{"compound": "aqueous-phase conversion of [SiF4(OH)(H2O)]⁻ to [SiF5(H2O)]⁻ by HF with release of H2O", "method": "r²SCAN-D4/SMD//B3LYP-D4 with 12 explicit outer waters", "remark": "not checked against measurements, and ωB97M-V/SMD's mean absolute error on binding constants is 1.8 log units", "log K at 25 °C": 5.3}
{"compound": "the gas-phase reaction Zn(iPr)Cl → ZnCl + iPr", "method": "a collision-limit estimate on r²SCAN-D4//PBE0-D3(BJ)", "remark": "not checked against measurements", "upper-bound log10 k(p→∞) at 200 °C, with k in s⁻¹": -8.2, "upper-bound log10 k(p→∞) at 300 °C, with k in s⁻¹": -3.5, "upper-bound log10 k(p→∞) at 400 °C, with k in s⁻¹": -0.2}
{"compound": "a free-standing (211) film of 5 cation layers cut from antipolar orthorhombic (Pbca) HfO2", "system": "indexed on a 10.0 × 5.2 × 5.0 Å cell, at -3% biaxial strain, bare", "method": "r²SCAN+rVV10", "remark": "the same calculation in HSE06 missed its lab check; the k-mesh can miss a band edge", "depth of the bulk valence band maximum below the average of the two surface vacuum levels [eV]": 7.86}
{"compound": "ZnO(0001) (wurtzite, hydroxylated, 5.6 bridging OH/nm²)", "system": "surface Zn atom (bonded to 4 O; 1.3 Å below the adsorbate-free surface's top heavy atom; one of 2 alike) beside the adsorbed product of the step O-ZnEt* + O3 → O-Zn(OOOEt)* (earlier: ZnEt2 binds at O-H and loses Et as C2H6), surface coverage 0.92 nm⁻²", "method": "PBEsol ΔSCF on r²SCAN+rVV10 geometries", "remark": "its lab check passed, but had no case like this; the slab has an unscreened polarization field; the slab's own field lowers the top's lines by roughly 0.2 eV against the substrate's; its calibration, in a metal, may not carry over; the product may have lower forms", "E_B(Zn 2p3/2) (adsorbate-free surface E_vac = 0, calibrated to one experimental line) [eV]": 1024.37}
{"compound": "cubic Y2O3", "system": "Y vacancy (V_{Y}), charge 0, spin 1/2, on the Y site with 6 O at a mean 2.28 Å, about C2 symmetry, nucleus: Y with 6 O at 2.23 to 2.35 Å, 5.02 Å from the atom with the most spin, mean of 2 alike", "method": "PBEsol on HSE06 geometries", "∫(ρ↑ − ρ↓) dV over the atom's Voronoi cell [electrons]": 0.001}
{"compound": "reaction Ru(PhEt)(chd)* → Ru(chd)* + PhEt* on Ru(0001) precovered with 0.6 PhEt per nm²", "system": "1.59 nm² cell, PhEt: ethylbenzene, chd: 1,3-cyclohexadiene", "method": "r²SCAN+rVV10//rev-vdW-DF2", "remark": "the same calculation in rev-vdW-DF2 missed its lab check on clean surfaces' barriers; any barrier to entering the layer is left out; DFT didn't follow the whole path", "transition-state energy referenced to the vapor-phase reactant [eV]": -1.03}
{"compound": "low-density a-InGaZnO4 (ρ = 5.53 g/cm³)", "system": "In atom (bonded to 6 O; 3.85 Å from the defect) at an O vacancy holding one H (charge -1; as H on metal; the missing O was bonded to 1 In and 2 Ga; nearest metals Ga at 1.6 Å, In at 2.3 Å, Ga at 2.6 Å, Zn at 3.5 Å and Ga at 3.5 Å)", "method": "DFT-r2SCAN", "remark": "such values missed their lab check, which had only other elements; a learned potential made the glass; metals trap two of the electrons, and in HSE06 such forms are almost never as stable as charge +1; includes a lasting rearrangement of the glass", "C_Q (e²qQ/h) of ¹¹⁵In [MHz]": -84, "electric field gradient asymmetry parameter": 0.39}
{"compound": "gaseous Sn(SiCl3)Cl3", "system": "name: trichloro(trichlorosilyl)tin", "method": "ωB97M-V//ωB97X-D3(BJ)", "remark": "not checked against measurements", "vertical ionization energy [eV]": 10.62, "ionization energy (adiabatic) [eV]": 9.89, "VEA [eV]": 0.80, "adiabatic electron affinity EA_ad [eV]": 2.33, "anion vertical electron detachment energy (VEDE) [eV]": 3.60}